Computed values

When monoclinic Ti2Nb8Mo in No. 12 is calculated with r²SCAN, the electrons per atom (filled shells, Ti 3d) is 2.8, the band centre from the Fermi level (filled shells, Ti 3d) is -1.24 eV, the electrons per atom (filled shells, Nb 4d) is 4.3, the band centre from the Fermi level (filled shells, Nb 4d) is -1.72 eV, the electrons per atom (filled shells, Mo 4d) is 5.3 and the band centre from the Fermi level (filled shells, Mo 4d) is -1.94 eV.
We ran r²SCAN on orthorhombic CaCe3P4 in No. 65 and found that its electrons per atom (filled shells, Ce 5d) is 2.1, its electrons per atom (filled shells, Ce 4f) is 1.1, its band centre from the Fermi level (filled shells, Ce 4f) is -0.46 eV, its electrons per atom (filled shells, P 3p) is 4.0 and its band centre from the Fermi level (filled shells, P 3p) is -1.87 eV.